crystal	space group	case	method	remark	result
Si(100)-(2×1), with one NH2 and one H on each dimer, and every NH2 on the same side of the row	-	band of the Si-N stretch of NH bonded to Hf and Si (one mode per cell) at the reacting site after the step N-H* + HfCl4 → N-HfCl3* + HCl, 1.2 nm² cell	r2SCAN+rVV10	not checked against measurements; the product may have lower forms	I_IR per cell (E ⊥ surface) 69 km/mol
amorphous Ga-Zn oxide (Ga:Zn = 1:5)	-	O atom (neighbours Zn at 1.95 Å (which has 3 O), Zn at 1.97 Å (4 O), Zn at 2.05 Å (4 O), Zn at 2.10 Å (4 O); 2.95 Å from the defect) at an O vacancy holding one H (charge +1; as H on metal; the missing O was bonded to 2 Ga and 1 Zn; nearest metals Ga at 1.9 Å, Ga at 2.0 Å, Zn at 2.6 Å, Zn at 3.0 Å and Zn at 3.4 Å)	LAK ΔSCF on r2SCAN geometries	not checked against measurements; a learned potential made the glass; without the cell's charged background, about 0.2 eV higher per unit of positive charge	O 1s binding energy relative to the average for oxygen in the defect-free film 0.26 eV
individual V atom on the (111) surface of Cu	-	-	RPBE	the same calculation in r2SCAN+rVV10 missed its lab check on metal adatoms	adatom binding energy relative to the free atom (negative = bound) -2.513 eV
otherwise hydrogen-terminated Ge(110) surface	-	reaction Br* + H* → HBr(g) (recombinative desorption) at two top atoms that face each other across a trough (Ge-Br and Ge-H), 1.36 nm² cell	RPBE//r2SCAN+rVV10	not checked against measurements	reaction energy ΔE_r to the isolated products 1.89 eV; reaction energy to the adsorbed products, before desorption 1.93 eV; desorption energy E_des (gaseous product) -0.04 eV
4H-SiC	P63mc	Pd on Si's site, 4H polytype, charge -1, spin 3/2, on the hexagonal site of Si, about C3v symmetry, nucleus: C with 4 Si at 1.87 to 1.90 Å, 4.79 Å from the atom with the most spin, mean of 3 alike	HSE06	-	smallest-magnitude principal value of the ¹³C hyperfine tensor 3.25 MHz; principal ¹³C hyperfine coupling constant of intermediate magnitude 3.27 MHz; principal ¹³C hyperfine coupling constant of largest magnitude 5.27 MHz; core-polarization contribution to the ¹³C isotropic hyperfine coupling constant -0.51 MHz
a shorted capacitor of wurtzite Al0.67Sc0.33N (0001) between Mo(110) electrodes	-	8 cation planes thick, ordered alloy with zigzag chains of the rarer cation, at +1% biaxial strain, bcc Mo strained to fit the film, abrupt single-domain model	PBEsol with a finer k-mesh on r2SCAN+rVV10 geometries	the same calculation in HSE06 missed its lab check	φ_Bn at the interface where P points from the electrode into the film 0.72 eV; electron barrier height for polarization directed toward the interface 1.00 eV; Schottky barrier for holes Φ_Bp (P away from the contact) 1.92 eV; hole barrier height for polarization directed toward the interface 1.64 eV
monoclinic hafnium oxide	P21/c, No. 14	Pb_Hf, charge +1, spin 1/2, about C1 symmetry, nucleus: O with 3 Hf at 2.04 to 2.16 Å, 2.72 Å from the atom with the most spin	HSE06	-	p-projected spin magnetization within the atom's PAW sphere 0.066 electrons
amorphous form of InGaZnO4	-	Ga atom (bonded to 5 O; 3.29 Å from the defect) at an O vacancy (charge +2; the missing O was bonded to 2 In and 2 Ga; nearest metals In at 2.2 Å, Ga at 2.3 Å, Ga at 2.4 Å, In at 2.7 Å and Ga at 3.3 Å)	r²SCAN	not checked against measurements; a learned potential made the glass; without the cell's charged background, about 0.2 eV higher per unit of positive charge; with the core hole its sign may differ	Ga 1s binding energy shift without final-state effects, relative to the Ga average in the defect-free film -0.26 eV; Ga 1s binding energy shift without final-state effects, relative to the same atom in the absence of the defect 0.28 eV
(0001) surface of β-Si3N4 bearing 6.0 NH2 and 6.0 NH per square nanometer	-	band of the N-H stretch of weakly hydrogen-bonded NH bonded to Ru and Si (one mode per cell) at the reacting site after the step N-H* + RuCp2 → N-Ru(C5H5)* + CpH, 1.5 nm² cell	r2SCAN+rVV10	not checked against measurements; the product may have lower forms	I_IR per cell (E ⊥ surface) 2.9 km/mol
indium zinc oxide (amorphous, 1 In per 1 Zn)	-	Zn atom (bonded to 4 O; 3.28 Å from the defect) at an O vacancy holding two H (charge +2; as one H on metal and a hydroxyl; the missing O was bonded to 3 In; nearest metals In at 1.9 Å, In at 2.3 Å, In at 2.7 Å, Zn at 3.3 Å and Zn at 3.4 Å)	r²SCAN	not checked against measurements; a learned potential made the glass; includes a lasting rearrangement of the glass; without the cell's charged background, about 0.2 eV higher per unit of positive charge; with the core hole its sign may differ	Zn 1s binding energy shift without final-state effects, relative to the Zn average in the defect-free film -0.03 eV; Zn 1s binding energy shift without final-state effects, relative to the same atom in the absence of the defect -0.09 eV
substrate-free (11-20) slab of 8 cation planes cut from hexagonal La2O3 (space group P-3m1)	-	indexed on a 3.9 × 3.9 × 6.1 Å cell, with 4 H2O taken up on each face per 41 Å² cell	r2SCAN+rVV10	not checked against measurements; some molecules are loosely bound and turn easily; sensitive to the arrangement of H	average Bader charge on the cations of cation plane 7, counting from the surface of higher vacuum energy 2.10 e; average Bader charge on the cations of cation plane 8, counting from the surface of higher vacuum energy 2.16 e
amorphous SiO2 on an amorphous InGaZnO4 substrate	-	O vacancy with added NH (charge 0; 1.6 Å into the amorphous InGaZnO4 from the interface; nearest its centre are H at 0.5 Å, N at 0.5 Å and In at 2.3 Å) in a stack	PBEsol on HSE06 geometries	atoms' shifts narrowly missed their lab check; one small model of the interface	mean initial-state In 3d core-electron binding energy shift (ΔCEBE) induced by the defect on 2 atoms lying 2.3 Å from its centre -0.10 eV; defect-induced In 3d BE shift in the initial-state approximation (one atom, 2.4 Å from the defect center) -0.02 eV; defect-induced O 1s XPS binding energy shift in the initial-state approximation for the one atom of the lower-valued of 2 types located 2.8 Å from the center of the defect -0.22 eV; initial-state contribution to the defect-induced O 1s binding-energy shift ΔE_B of an individual atom 2.8 Å from the defect center (algebraically higher of 2 distinct shifts at that distance) -0.09 eV; defect-induced Zn 2p BE shift in the initial-state approximation (one atom, 2.9 Å from the defect center) 0.13 eV; defect-induced O 1s XPS binding energy shift in the initial-state approximation for the one atom of the lower-valued of 2 types located 3.0 Å from the center of the defect -0.12 eV